Calculated properties

## adsorbed Co(CO)<sub>4</sub> on CoSi(100) (mixed Co/Si termination, H precoverage 12.8 nm⁻²), in-plane cell area 1.17 nm²
rev-vdW-DF2 results
remark: the layer rearranges into a higher form than its reference, and a lower one may exist; it may split as it lands
nearest-neighbour distance from adsorbate Co to surface Co: 2.62 Å
shortest Co–Si bond length between adsorbate and surface: 2.65 Å
shortest C–Co bond length between adsorbate and surface: 1.81 Å
shortest C–Si bond length between adsorbate and surface: 2.36 Å
shortest O–Si bond length between adsorbate and surface: 1.83 Å
longest intra-adsorbate Co-C bond length: 1.82 Å